First-principles data

ScMgAl₂ [#63] by r2SCAN -> mean atoms-in-molecules (AIM) basin volume for Sc 13.0 Å3, mean atoms-in-molecules (AIM) basin volume for Mg 6.5 Å3, mean atoms-in-molecules (AIM) basin volume for Al 27.5 Å3